First-principles data

With DFT-HSE06, we obtain for a neutral Se interstitial in ZnIn3AsSe4 [P1] (36-atom cell) a theoretical widest DOS gap near the Fermi level EF of 1.404 eV and a theoretical energy separation between the highest filled and lowest empty states of 1.404 eV.
Calculations on Sn2Ge2BSi7 [Cm] (far pair) with DFT (LDA) (remark: doubtful: the reference from which the result counts may be unsound) yield an E(pair) − E(isolated defects) of -0.125 eV.
Calculations on neutral antisite Pt on the Rh sublattice (Pt_Rh) in Sc2Rh4Pt2B [I4/mmm] (36-atom cell) with DFT-r2SCAN yield a density of states within about 0.4 eV of the Fermi energy of 0.607 states/eV per atom.
With EAM (force field), we obtain for WPtAu(1 0 0) [P4/nmm] (4.2 Å film) a specific surface energy of 2.1 J m-2.